Simulation summary

Within hybrid DFT (HSE06), neutral Va_{V} in TaHf₂VC₄ in R3̄m, rhombohedral (supercell size: 32 atoms) is found to have a density of states within about 0.4 eV of the Fermi energy of 0.208 states/eV per atom.

Within AM05, C_{N} (site 2 of 7) in Hf₂Ti₃Cr₂N₇ in R3m, rhombohedral (14.3% C-doped) is found to have a density of states within about 0.4 eV of the Fermi energy of 0.533 states/eV per atom, an electron spin polarization in an energy window around E_F of -0.47 %, a cell spin magnetic moment of 2.27 Bohr magnetons and a largest local spin magnetic moment μ_spin of 2.272 Bohr magnetons.

SnVS₄ in C2/m, monoclinic was studied in DFT-LDA, where its density of states within about 0.4 eV of the Fermi energy equals 0.531 states/eV per atom, its electron spin polarization in an energy window around E_F equals 40.33 % and its largest local spin magnetic moment μ_spin equals 0.860 Bohr magnetons.

Within hybrid DFT (HSE06), Zn₂AuY₄Mg in R3̄m, rhombohedral is found to have a density of states within about 0.4 eV of the Fermi energy of 0.569 states/eV per atom.

Se substituting for Te in Hf3Te2 in I4/mmm (1 in 10) was studied in BEEF-vdW, where its density of states within about 0.4 eV of the Fermi energy equals 0.613 states/eV per atom.

ordered Hf₀.₇₅Ti₀.₂₅TaSi in Amm2, orthorhombic was studied in DFT (r2SCAN), where its density of states within about 0.4 eV of the Fermi energy equals 0.459 states/eV per atom and its TiTaSi–HfTaSi mixing energy (I4/mmm endmembers as reference) equals 8.297 meV atom⁻¹.

Within r2SCAN-L, neutral Nᵢ in AgPt₁₂Mg₃ in P4/mmm, tetragonal (supercell size: 32 atoms) is found to have a density of states within about 0.4 eV of the Fermi energy of 0.721 states/eV per atom.

Within hybrid DFT (HSE06), PdHfSi in P31m, trigonal is found to have a density of states within about 0.4 eV of the Fermi energy of 0.298 states/eV per atom.

Within hybrid DFT (HSE06), neutral v_{Bi} (next to 8 Bi and 4 Ca) in Bi₅InCa₂ in I4/mmm, tetragonal (supercell size: 32 atoms) is found to have a density of states within about 0.4 eV of the Fermi energy of 0.431 states/eV per atom.

NiMnSe₄ in C2/m, monoclinic was studied in rev-vdW-DF2, where its density of states within about 0.4 eV of the Fermi energy equals 0.546 states/eV per atom, its electron spin polarization in an energy window around E_F equals -17.54 % and its largest local spin magnetic moment μ_spin equals 2.640 Bohr magnetons.

Within DFT (r2SCAN), NiCo₄Si₅ in P4/m, tetragonal (remark: doubtful: the run may have ended in a false, metastable or unconverged electronic or spin state) is found to have a density of states within about 0.4 eV of the Fermi energy of 0.465 states/eV per atom, an electron spin polarization in an energy window around E_F of -23.14 % and a largest local spin magnetic moment μ_spin of 0.476 Bohr magnetons.

Within r2SCAN+SOC, ordered Cu₃In₀.₅Ga₀.₅ in P6̄m2, hexagonal is found to have a density of states within about 0.4 eV of the Fermi energy of 0.288 states/eV per atom.

Neutral v_{Al} in NbAlCN in P3m1, trigonal (supercell size: 36 atoms) was studied in DFT (r2SCAN), where its density of states within about 0.4 eV of the Fermi energy equals 0.320 states/eV per atom.

Mg_{Mn} in MnCrAs in P4/nmm, tetragonal (1/8 substitution) was studied in hybrid DFT (HSE06), where its density of states within about 0.4 eV of the Fermi energy equals 0.202 states/eV per atom, its electron spin polarization in an energy window around E_F equals -8.14 %, its cell spin magnetic moment equals 4.884 Bohr magnetons and its largest local spin magnetic moment μ_spin equals 4.073 Bohr magnetons.

Within DFT (PBEsol), Hf substituting for Cu in SrCu2O3 in Cmmm (1 in 12) is found to have a density of states within about 0.4 eV of the Fermi energy of 0.306 states/eV per atom.

Within DFT (PBEsol), neutral v_{Ni} (site 1 of 4) in Ni₇Sc₃P₄ in C2/m, monoclinic (supercell size: 28 atoms) is found to have a density of states within about 0.4 eV of the Fermi energy of 0.605 states/eV per atom.